| Crystal | Symmetry | System | Functional | Remark | Residual resistivity ρ0 [micro-ohm cm] | ρ_res/c (c = defect concentration) [μΩ cm per % of sites] |
|---|---|---|---|---|---|---|
| titanium disilicide | Fddd | Hf randomly substituted for Ti, 6.2 defects per 100 lattice sites, i.e. 19% of the Ti sublattice, static lattice, directionally averaged | PBEsol + Kubo-Greenwood | over 15% unsure, as the sampled cells differ; the extrapolation to zero broadening is over 20% unsure; unreliable and perhaps mostly an artifact, as the method gives even the perfect crystal a sizable resistivity | 3.6 | 0.58 |
| molybdenum | Im-3m | Ga randomly substituted for Mo, defect-to-lattice-site ratio 12.0:100, frozen ions, orientationally averaged | PBEsol + Kubo-Greenwood | - | 81.2 | 6.8 |